Computed values

diamond cubic Si [Fd-3m, #227] was studied in r2SCAN, where its bulk modulus equals 97 GPa. Measurements on it find a bulk modulus of 99 GPa (diamond).